Calculated properties

r²SCAN predicts that AgPuF6 (P-31c) has a heat of formation of -2.9 eV per atom.
r2SCAN+rVV10 gives Rb2PtI4 (I4/mmm, No. 139) a heat of formation of -1.0 eV per atom.
r²SCAN gives Nb3B2S (P63/mmc, No. 194) a heat of formation of -0.9 eV per atom.
r²SCAN gives Ca2Au3Si (Cm) a heat of formation of -0.8 eV per atom.
r²SCAN gives MgMn3Pd12 (P4/mmm, No. 123) a heat of formation of -0.4 eV per atom.
r2SCAN+rVV10 gives K6CrP4 (P63mc, No. 186) a heat of formation of -0.4 eV per atom.
r²SCAN gives Nb2RhPd (P4/mmm, No. 123) a heat of formation of -0.4 eV per atom.
r²SCAN predicts that Ti2MnIr2CuAl2 (P-4m2, No. 115) has a heat of formation of -0.8 eV per atom.